According to r2SCAN+U, CuNpO4 (P21/c) has a nearest neighbours (Np–O) of 1.88 Å and a nearest neighbours (Cu–O) of 1.93 Å. At the r²SCAN level, Li2MgPdO4 (P2/m) shows a nearest neighbours (Pd–O) of 2.02 Å, a nearest neighbours (Mg–O) of 2.06 Å and a nearest neighbours (Li–O) of 2.08 Å. According to r²SCAN, Na2NpF8 (I4/mmm) has a nearest neighbours (Np–F) of 2.11 Å and a nearest neighbours (Na–F) of 2.39 Å. At the r2SCAN+rVV10 level, Tl3Er2YSe6 (C2/m) shows a nearest neighbours (Er–Se) of 2.84 Å, a nearest neighbours (Y–Se) of 2.86 Å and a nearest neighbours (Tl–Se) of 3.27 Å. According to r2SCAN+U+rVV10, LiMnInCl4 (P21/m) has a nearest neighbours (Li–Cl) of 2.27 Å, a nearest neighbours (Mn–Cl) of 2.49 Å and a nearest neighbours (In–Cl) of 2.88 Å. At the r2SCAN+rVV10 level, LiCaYBr6 (P-31c) shows a nearest neighbours (Li–Br) of 2.73 Å, a nearest neighbours (Y–Br) of 2.79 Å and a nearest neighbours (Ca–Br) of 2.90 Å. According to r2SCAN+rVV10, AgNb3VS8 (R3m) has a nearest neighbours (Ag–S) of 2.40 Å, a nearest neighbours (V–S) of 2.40 Å and a nearest neighbours (Nb–S) of 2.45 Å. According to r2SCAN+U+rVV10, K2WBr2Cl4 (I4/m) has a nearest neighbours (W–Cl) of 2.38 Å, a nearest neighbours (W–Br) of 2.60 Å and a nearest neighbours (K–Cl) of 3.27 Å. At the r²SCAN level, CaBi2NbO8 (Cmmm) shows a nearest neighbours (Nb–O) of 1.96 Å, a nearest neighbours (Bi–O) of 2.14 Å and a nearest neighbours (Ca–O) of 2.25 Å. At the r²SCAN level, Ta2IrB2 (Immm) shows a nearest neighbours (B–B) of 1.82 Å, a nearest neighbours (Ir–B) of 2.23 Å and a nearest neighbours (Ta–B) of 2.43 Å. At the r²SCAN level, Sr3Cu2Sn7 (Cmmm) shows a nearest neighbours (Cu–Sn) of 2.58 Å and a nearest neighbours (Sr–Sn) of 3.34 Å. According to r2SCAN+rVV10, GaCr4Te8 (F-43m) has a nearest neighbours (Ga–Te) of 2.63 Å and a nearest neighbours (Cr–Te) of 2.69 Å.